DFT results

1. reaction Ru(cymene)(chd)* → Ru(chd)* + cymene* on Ru(0001) precovered with 0.6 cymene per nm², 1.59 nm² cell, chd: 1,3-cyclohexadiene, cymene: p-cymene: r²SCAN+rVV10//rev-vdW-DF2 (remark: the same calculation in rev-vdW-DF2 missed its lab check on clean surfaces' barriers; the barrier may be too high, as the path starts above the reactants' lowest state; any barrier to entering the layer is left out) transition-state level on the energy profile, with the gas-phase reactant as zero -0.95 eV
2. scission of SiH2I2* into SiH2I* and I* on the (011) face of PtSi terminated by Si (axes b < a < c): RPBE//rev-vdW-DF2 transition-state level on the energy profile, with the gas-phase reactant as zero 0.42 eV
3. MoCl5(ads) → MoCl4(ads) + Cl(ads) on Mo(110) at a CH3 precoverage of 3.6 nm⁻², surface cell area 1.12 nm²: optB88-vdW//rev-vdW-DF2 (remark: the same calculation in rev-vdW-DF2 missed its lab check on clean surfaces' barriers; the saddle has no imaginary mode on a rigid slab; the layer rearranges into a higher form than its reference, and a lower one may exist) transition-state level on the energy profile, with the gas-phase reactant as zero -6.01 eV
4. the reaction BH2OC(CF3)(CHC(CF3)(O))* → BHOC(CF3)(CHC(CF3)(O))* + H* on Ir(111): r²SCAN+rVV10//rev-vdW-DF2 (remark: the same calculation in rev-vdW-DF2 missed its lab check; the saddle has no imaginary mode on a rigid slab; the barrier may be too low, as DFT didn't follow the whole path; the barrier may be far too high, as the path may not begin at the reactant's lowest pose) transition-state level on the energy profile, with the gas-phase reactant as zero -2.40 eV
5. the reaction Rh(acac)(CO)2* → Rh(acac)(CO)* + CO* on Rh(111) precovered with 23.5 B per nm², 1.57 nm² cell, acac: acetylacetonate: rev-vdW-DF2 (remark: this method missed its lab check on clean surfaces' barriers; the layer has a lower arrangement that the search missed; the surface itself rearranges; the search may have missed a lower arrangement of the layer; only an estimate, as no saddle converged) transition-state level on the energy profile, with the gas-phase reactant as zero -2.78 eV, transition-state energy relative to that on the clean surface, both referenced to the gas phase 0.25 eV
6. scission of SiH2Cl2* into SiHCl2* and H* on the (011) face of IrSi terminated by Si (axes b < a < c): RPBE//rev-vdW-DF2 transition-state level on the energy profile, with the gas-phase reactant as zero 0.37 eV
7. reaction Ni(iPr-amd)2* → Ni(CH3CH(CH2)NC(CH3)NCH(CH3)CH3)(iPr-amd)* + H* on Al/Ni-terminated NiAl(110) precovered with 0.6 iPr-amd per nm², 1.64 nm² cell, iPr-amd: N,N'-diisopropylacetamidinate: RPBE//rev-vdW-DF2 transition-state level on the energy profile, with the gas-phase reactant as zero 3.16 eV
8. reaction Si2H6* → 2 SiH3* on Mo/Si-terminated tetragonal MoSi2(110): RPBE//rev-vdW-DF2 (remark: it probably has a faster way to split) transition-state level on the energy profile, with the gas-phase reactant as zero -0.72 eV